Computed values

Calculations on the reaction benzaldehyde → C7H5O* + H* (by C-H scission) on clean Cu(111) (0.88 nm² cell) with r²SCAN+rVV10 yield a Bader charge of the reacting Cu atom at the transition state of 0.12 e, a Bader charge of the reacting C atom at the transition state of 0.91 e and a Bader charge of the reacting H atom at the transition state of -0.15 e.
With HSE06 + Boltzmann transport with a constant mean free path, we obtain for the magnesium platinum phosphide MgPt5P [P4/mmm] (r2SCAN structure) (remark: the same calculation in r2SCAN missed its lab check) an ordinary weak-field Hall coefficient at 295 K (negative if electron-like) (field along a) of 5.00 ×10⁻¹⁰ m³/C, an ordinary weak-field Hall coefficient at 295 K (negative if electron-like) (field along c) of 1.54 ×10⁻¹⁰ m³/C and an ordinary weak-field Hall coefficient at 295 K (negative if electron-like) (averaged over directions) of 3.85 ×10⁻¹⁰ m³/C.
Calculations on an antipolar o-HfO2 (100) film (Pbca, freestanding, 6 cation layers thick) (indexed on a 10.0 × 5.2 × 5.0 Å cell, at -1.5% biaxial strain, bare) with r²SCAN+rVV10 (remark: not checked against measurements) yield a polar displacement of the cations relative to the anions in the film's middle (in-plane magnitude) of 0.043 Å and a polar displacement of the cations relative to the anions in the film's middle (out-of-plane magnitude) of 0.002 Å.
With hybrid DFT (HSE06), we obtain for the Re_Ga defect in gallium nitride GaN (net spin 1 μB at charge +1 and 0 μB at charge 0) (remark: such barriers missed their lab check, and real ones can be far lower) a classical capture barrier from the configuration-coordinate curves (electron capture at charge +1) of 0.01 eV and a Marcus capture barrier (electron capture at charge +1) of 0.01 eV.
Calculations on the B_Si-Fe_i associate in Si (charge +1, spin 2, about Cs symmetry, nucleus: Si with 1 B at 2.14 Å, 3 Si at 2.37 to 2.45 Å and 1 Fe at 2.64 Å, 2.64 Å from the atom with the most spin) with hybrid DFT (HSE06) (remark: the isotropic part lacks core polarization) yield an isotropic ²⁹Si hyperfine coupling a of -5.02 MHz and an axial ²⁹Si hyperfine coupling b (A∥ = a + 2b) of -0.80 MHz.
Calculations on a near-interface Ga dangling bond with three N back-bonds at Al2O3/Al0.25Ga0.75N(0001) (0.9 Å into the Al0.25Ga0.75N from interface 1, the Ga face, (0001), of Al0.25Ga0.75N against Al2O3, total charge 0, reaction: Ga• + HCl → Ga-Cl + H) with HISS (remark: one path at one site in one model; not checked against measurements) yield a forward barrier of 0.06 eV, a reverse barrier of 0.62 eV and a reaction energy (final less initial state) of -0.55 eV.
With r²SCAN with HSE06 band edges, we obtain for the Pb_Si defect in quartz (SiO2) [P3221] (remark: such peaks were too low in GaN) an emission peak if radiative (hole capture at charge -1) of 3.42 eV.
Calculations on gaseous Ir(EtCp)(C2H4) (name: (ethylcyclopentadienyl)(ethylene)iridium) with binary-encounter-Bethe (BEB) theory on Hartree-Fock orbitals with an ωB97M-V threshold (remark: not checked against measurements; Hartree-Fock's electronic state may differ from DFT's) yield an electron-impact ionization rate coefficient (Maxwellian electrons, kT = 2 eV) of 1.4e-15 m³/s, an electron-impact ionization rate coefficient (Maxwellian electrons, kT = 3 eV) of 8.2e-15 m³/s, an electron-impact ionization rate coefficient (Maxwellian electrons, kT = 5 eV) of 4.4e-14 m³/s and an electron-impact ionization rate coefficient (Maxwellian electrons, kT = 10 eV) of 2e-13 m³/s.
With hybrid DFT (HSE06), we obtain for Se-site S in free-standing GaSe single layer (remark: such sites, shapes and spins missed their lab check) a net spin moment (charge -2) of 0.0 μB, a distance from the S atom to its nearest neighbour, Ga (charge -2) of 2.33 Å and a Bader charge of the S atom (charge -2) of -0.94 e.
With r²SCAN+rVV10, we obtain for the reaction Si-Si + H2 → Si-H + H-Si of one molecule with one Si-Si bond in hydrogenated amorphous silicon, with 10% H (modelled as H12Si108) (at one 2.44 Å bond picked as typical, with the attacked Si bonded to 4 Si, and the leaving Si to 4 Si at angles of 99°, 107° and 132° to the bond) (remark: a learned potential made the glass; some cells of the glass have a lower form) a zero-point correction to the energy of the molecule beside the bond before it reacts (relative to the free gas and the empty glass) of 0.08 eV and a zero-point correction to the reaction energy (from the free gas and the empty glass) of 0.14 eV.
Calculations on the gas-phase reaction ZnEt2 → ZnHEt + C2H4 with CCSD(T)//PBE0-D3(BJ) (remark: not checked against measurements) yield a reaction enthalpy at 298 K of 105.9 kJ/mol.
With hybrid DFT (HSE06), we obtain for a Si atom (bonded to 3 Si at 2.31 to 2.38 Å; 0.0 Å from the defect's centre; 0.7 Å into the Si from the interface) at a Si dangling bond (backed by three Si, a centre of the Pb family) (charge -1; 0.7 Å into the Si from the interface) in a stack of structural model 3 of SiO2 on (001)-oriented Si (remark: one small model of the interface) an intrinsic-atomic-orbital (IAO) charge of Si (ground state) of -0.32 e.
Calculations on the In_Al defect in B3 AlP (neutral) with PBEsol (partly with r²SCAN force constants) + T-matrix and Boltzmann transport (remark: the same calculation in r2SCAN missed its lab check) yield a threshold defect concentration (lowering the lattice thermal conductivity at 300 K by 10%) of 2.3e+18 cm⁻³ and a threshold defect concentration (lowering the lattice thermal conductivity at 300 K by 50%) of 8.9e+19 cm⁻³.
With ωB97M-V/SMD//B3LYP-D4, we obtain for the aqueous cleavage of the Si-O bond of Si(CH3)3-OSi(OH)3 (a cluster model of a silylated oxide or low-k film) by HF (3 further explicit waters, etchant at 1 mol/L, associative path) (remark: this method missed its lab check) a gas-phase electronic part of the Gibbs energy barrier at 25 °C of 61.1 kJ/mol, a continuum solvation part of the Gibbs energy barrier at 25 °C of -23.3 kJ/mol, a zero-point part of the Gibbs energy barrier at 25 °C of 17.2 kJ/mol, a thermal enthalpy part of the Gibbs energy barrier at 25 °C of -2.9 kJ/mol and an entropic (-TΔS) part of the Gibbs energy barrier at 25 °C of 60.2 kJ/mol.
With DFT (PBEsol), we obtain for wurtzite Zn0.67Mg0.33O doped with 16.7% Be on the cation sites (stress-free, one quasi-random Zn24Mg16Be8O48 cell) (remark: the same calculation in r2SCAN+rVV10 missed its lab check) an optical permittivity perpendicular to c of 3.81 and an optical permittivity along c of 3.90.
With transition-state theory on optB88-vdW//r²SCAN+rVV10, we obtain for the reaction Ru(EtCp)2 → C14H17Ru* + H* (by C-H scission, on the surface's metal atoms; Ru(EtCp)2 = bis(ethylcyclopentadienyl)ruthenium) on bare TiN(100) (1.16 nm² cell, gas at 10 Pa) (remark: r2SCAN+rVV10 missed its lab check on sticking probabilities; crowded by its periodic images) a log10 of the reverse rate constant in s⁻¹ (250 °C) of 6.0 and a log10 of the reaction probability per collision (250 °C) of -6.0.
With hybrid DFT (HSE06), we obtain for a V_O defect in the Ti3AlC(001)–a-HfO2–Ti3AlC(001) sandwich (7.0 Å from the electrode's outer plane at interface 1, in the amorphous HfO2, at a site bonded to 4 Hf, 7.2×10¹³ per cm²) (remark: one site in one model; includes a false magnetism of the electrode) a charge state at the electrode's Fermi level of 0.00 e, a number of Bader electrons that the electrode gains from the defect of -0.03 and a shortest distance across the vacancy, Hf-Hf of 3.27 Å.
With r²SCAN-D4/SMD//B3LYP-D4, we obtain for aqueous-phase Si–N bond scission by HF + H3O⁺ in the SiBN model cluster Si(NH2)3-NHBH2 (3 further explicit waters, etchant at 1 mol/L, its parts already together, associative path) (remark: this method missed its lab check; in ωB97M-V/SMD it lies below a neighboring minimum, so is no barrier from that side) a Gibbs energy of the second transition state relative to the separated reactants (H transfer, 25 °C) of -56.7 kJ/mol.
With ωB97M-V//ωB97X-D3(BJ), we obtain for gaseous RuH3 (name: ruthenium trihydride) (remark: a ground state's spin is unsure) a change in the anion's energy on relaxing from the neutral's geometry of -0.04 eV.
With harmonic transition-state theory on rev-vdW-DF2, we obtain for the reaction Al(iPr-amd)(C2H5)* → Al(iPr-amd)* + C2H5* on Al/Co-terminated CoAl(110) (iPr-amd: N,N'-diisopropylacetamidinate) (remark: this method missed its lab check on barriers) a log10 of the forward rate constant in s⁻¹ (200 °C) of 12.8, a log10 of the forward rate constant in s⁻¹ (300 °C) of 12.9, a log10 of the forward rate constant in s⁻¹ (400 °C) of 13.0 and a log10 of the backward rate constant in s⁻¹ (300 °C, per site at unit coverages) of 7.6.
With r²SCAN+rVV10, we obtain for a 5-layer stack of MoS2 in AbA CaC AbA CaC AcA stacking (sites lettered from the bottom, anions in capitals) (remark: not checked against measurements) a conduction band minimum relative to the vacuum above (at K) of -4.387 eV, a share of the conduction band minimum on layer 1 from the bottom of 0.00 %, a share of the conduction band minimum on layer 2 from the bottom of 50 %, a share of the conduction band minimum on layer 3 from the bottom of 0.00 %, a share of the conduction band minimum on layer 4 from the bottom of 50 % and a share of the conduction band minimum on layer 5 from the bottom of 0.00 %.
Calculations on CH3S⁻(aq) (singlet; ligand, in any protonation state: methanethiolate) with B3LYP-D4/C-PCM with no outer waters yield a zero-point energy of 94.8 kJ/mol.
Calculations on monoclinic Hf0.5Zr0.5O2, space group P21/c, anion-doped with nitrogen (3.12% of anion sites) and containing 1.56% compensating oxygen vacancies (clamped to the polar phase's (001) plane at 0% biaxial strain, in its own lowest orientation, one quasi-random Hf16Zr16O61N2 cell) with r²SCAN+rVV10 yield an effective coordination number of Hf of 6.6, a mean bond length of Hf of 2.124 Å, an effective coordination number of Zr of 6.7, a mean bond length of Zr of 2.141 Å, an effective coordination number of O of 3.4 and a mean bond length of O of 2.132 Å.
With harmonic transition-state theory on rev-vdW-DF2, we obtain for the reaction NH3* → NH2* + H* on Ir(111) precovered with 3.1 acac per nm² (1.61 nm² cell, acac: acetylacetonate) (remark: this method missed its lab check on clean surfaces' barriers; the layer rearranges into a lower form than its reference; the layer has a lower arrangement that the search missed; the search may have missed a lower arrangement of the layer) a log10 of the backward rate constant in s⁻¹ (300 °C, per site at unit coverages) of 9.8.